Computed values

When VS2 (P-3m1) is calculated with DFT-PBE, the electronic DOS in a window of about ±0.2 eV centered on the Fermi energy is 0.682 states/eV per atom and the mean magnitude of the group velocity on the Fermi surface is 3.419 10⁵ m/s.

When LaRhSi3 (I4mm) is calculated with DFT-PBE, the electronic DOS in a window of about ±0.2 eV centered on the Fermi energy is 0.355 states/eV per atom.

We ran DFT (r2SCAN) on the (110) surface of Ru3Ni (Cmc21) (13.5 Å film) and found that its electronic DOS in a window of about ±0.2 eV centered on the Fermi energy is 1.250 states/eV per atom.

We ran WC on the (11-20) surface of AgSnTeSe (R3m) (6.3 Å film) and found that its electronic DOS in a window of about ±0.2 eV centered on the Fermi energy is 0.334 states/eV per atom.

We ran DFT (LDA) on the (110) surface of strontium disilicide (SrSi2) (I41/amd) (thickness t = 6.1 Å) and found that its electronic DOS in a window of about ±0.2 eV centered on the Fermi energy is 0.371 states/eV per atom.

When Cu3Au-type Cu3Pd is calculated with PW91, the electronic DOS in a window of about ±0.2 eV centered on the Fermi energy is 0.371 states/eV per atom and the mean magnitude of the group velocity on the Fermi surface is 6.296 10⁵ m/s.

When Ru2TaTi (P4/mmm) is calculated with DFT (r2SCAN), the electronic DOS in a window of about ±0.2 eV centered on the Fermi energy is 0.697 states/eV per atom and the mean magnitude of the group velocity on the Fermi surface is 3.342 10⁵ m/s.

When the (100) surface of YAlSi (Cmcm) (8.0 Å film) is calculated with AM05, the electronic DOS in a window of about ±0.2 eV centered on the Fermi energy is 0.475 states/eV per atom.

When hcp rhenium (P63/mmc) is calculated with DFT-PBEsol, the electronic DOS in a window of about ±0.2 eV centered on the Fermi energy is 0.807 states/eV per atom.

When a (001) thin film of cobalt monosilicide (CoSi) (≈9 Å thick, Co → Ru substitution at the outermost Co sites) is calculated with DFT-PBE, the electronic DOS in a window of about ±0.2 eV centered on the Fermi energy is 0.505 states/eV per atom.

We ran LDA (VWN)+SOC on face-centered tetragonal indium metal(101) surface (thickness t = 12.9 Å) and found that its electronic DOS in a window of about ±0.2 eV centered on the Fermi energy is 0.502 states/eV per atom.

We ran DFT (r2SCAN) on NiRu(10-10) surface (R-3m) (thickness t = 3.8 Å) and found that its electronic DOS in a window of about ±0.2 eV centered on the Fermi energy is 1.968 states/eV per atom.

When AlCuGa(110) surface (F-43m) (thickness t = 12.2 Å) is calculated with DFT (LDA) (remark: doubtful), the electronic DOS in a window of about ±0.2 eV centered on the Fermi energy is 0.325 states/eV per atom.

We ran DFT (LDA) on a (11-20) film of HgIn (about 7 Å thick, with Tl for the outermost Hg) (remark: doubtful) and found that its electronic DOS in a window of about ±0.2 eV centered on the Fermi energy is 0.514 states/eV per atom.

When a (110) thin film of AgInNaY (~8 Å thick) is calculated with DFT-PBEsol, the electronic DOS in a window of about ±0.2 eV centered on the Fermi energy is 0.750 states/eV per atom.

We ran DFT-PBEsol on FeW3(110) surface (Fm-3m) (thickness t = 6.5 Å) and found that its electronic DOS in a window of about ±0.2 eV centered on the Fermi energy is 0.990 states/eV per atom, its spin polarization near the Fermi level is 2.23 % and its maximum site-projected spin moment is 1.994 μB.

We ran DFT-PBEsol on VW3(010) surface (Cmmm) (thickness t = 6.7 Å) and found that its electronic DOS in a window of about ±0.2 eV centered on the Fermi energy is 1.008 states/eV per atom.

When the (001) surface of CoB (Pnma) (5.8 Å film) is calculated with DFT (LDA), the electronic DOS in a window of about ±0.2 eV centered on the Fermi energy is 0.884 states/eV per atom.

We ran DFT (LDA) on the (10-10) surface of CoAl (R-3m) (6.3 Å film) and found that its electronic DOS in a window of about ±0.2 eV centered on the Fermi energy is 1.097 states/eV per atom, its spin polarization near the Fermi level is -30.75 % and its maximum site-projected spin moment is 0.759 μB.

When fluorite-type scandium(II) hydride(110) surface (thickness t = 10.0 Å) is calculated with DFT (r2SCAN), the electronic DOS in a window of about ±0.2 eV centered on the Fermi energy is 0.242 states/eV per atom.

We ran DFT-PBEsol on AuLiSn2(10-10) surface (P-3m1) (thickness t = 15.0 Å) and found that its electronic DOS in a window of about ±0.2 eV centered on the Fermi energy is 0.443 states/eV per atom.

We ran rVV10 on a free-standing 2D crystal of FePTe3 (C2/m) (1L nanosheet) (remark: doubtful) and found that its electronic DOS in a window of about ±0.2 eV centered on the Fermi energy is 0.552 states/eV per atom.

We ran DFT-PBE on the (010) surface of PdTeSe (P21/c) (9.6 Å film) and found that its electronic DOS in a window of about ±0.2 eV centered on the Fermi energy is 0.588 states/eV per atom.

When the (0001) surface of hcp Ag (P63/mmc) (7.1 Å film) is calculated with MS2, the electronic DOS in a window of about ±0.2 eV centered on the Fermi energy is 0.308 states/eV per atom.

We ran DFT-PBE on the (101) surface of CuO (P42/mmc) (5.0 Å film) and found that its electronic DOS in a window of about ±0.2 eV centered on the Fermi energy is 0.720 states/eV per atom.

When rutile-type iridium(IV) oxide(110) surface (thickness t = 9.6 Å) is calculated with DFT (r2SCAN), the electronic DOS in a window of about ±0.2 eV centered on the Fermi energy is 0.597 states/eV per atom.

When a (10-10) thin film of N3Ta2W (thickness t ≈ 9 Å (ordered-cell indices), As substitution at the outermost N sites) is calculated with DFT-PBEsol, the electronic DOS in a window of about ±0.2 eV centered on the Fermi energy is 0.423 states/eV per atom.

When alpha-cobalt metal(10-10) surface (thickness t = 8.6 Å) is calculated with DFT-PBEsol, the electronic DOS in a window of about ±0.2 eV centered on the Fermi energy is 0.998 states/eV per atom, the spin polarization near the Fermi level is -69.77 % and the maximum site-projected spin moment is 1.784 μB.

We ran DFT-PBE on GePt2Si(100) surface (Pmn21) (thickness t = 5.5 Å) and found that its electronic DOS in a window of about ±0.2 eV centered on the Fermi energy is 0.456 states/eV per atom.

We ran DFT (r2SCAN) on the (110) surface of PdSn4 (Ccce) (8.6 Å film) and found that its electronic DOS in a window of about ±0.2 eV centered on the Fermi energy is 0.428 states/eV per atom.

When rutile vanadium(IV) oxide(100) surface (thickness t = 9.2 Å) is calculated with DFT-PBE, the electronic DOS in a window of about ±0.2 eV centered on the Fermi energy is 0.406 states/eV per atom, the spin polarization near the Fermi level is 97.96 % and the maximum site-projected spin moment is 1.376 μB.

We ran DFT-PBEsol on TiAl (P-6m2) and found that its electronic DOS in a window of about ±0.2 eV centered on the Fermi energy is 1.282 states/eV per atom and its mean magnitude of the group velocity on the Fermi surface is 2.913 10⁵ m/s.